DFT results

CaIn2S4 (calcium indium sulfide) (space group I-4, no. 82) by r2SCAN+rVV10 => formation energy -1.2 eV per atom
Zr3Re5Os (space group R-3, no. 148), (02-21) slab by r2SCAN => surface energy 3.1 J/m²
CaAl2Si2-type BaMg2As2 (space group P-3m1) by r2SCAN => density 4.13 g/cm³, energy above competing phases -123 meV/atom, cohesive energy 3.39 eV/atom
Lu5Bi3S12 (space group Pm) by r2SCAN+rVV10 => formation energy -1.6 eV per atom
brown phase BaNd2CuO5 by r2SCAN => shear modulus 66 GPa, Young's modulus 170 GPa
TaW3Ir4 (space group Pmm2), slab: large by r2SCAN (remark: −0.97 eV on another face) => adsorption energy of H2O by r2SCAN -0.47 eV
BiTa6O10(AsO4)5 (space group P2) by r2SCAN+rVV10 => magnetic moment 0.0 μB per atom
cubic calcium fluoride by r2SCAN => density 3.23 g/cm³, energy above competing phases -1358 meV/atom, cohesive energy 5.51 eV/atom; vs observed: density = 3.18 g/cm³ (CaF2 type), cohesive energy = 5.35 eV per atom
Rb14Si4Te3F24 (space group R3, no. 146), (0001) slab by HSE06, as a correction to r2SCAN => ionisation energy by HSE06 at the most stable face 3.73 eV, electron affinity by HSE06 0.36 eV
YNi4P4 (space group P4/mmm, no. 123) by r2SCAN => formation energy -0.7 eV per atom
Ag2TiS3 (space group P31m, no. 157) by r2SCAN+rVV10 => density 5.08 g/cm³, energy above competing phases 41 meV/atom, cohesive energy 4.18 eV/atom
TaW3 (space group C2/m, no. 12), dilute Cu impurity by PBEsol => heat of solution of Cu 1.86 eV, heat of solution of Cu at saturation 1.86 eV, change of volume by one atom of Cu -2.2 Å³, excess of the heat at saturation over that from the element 0.00 eV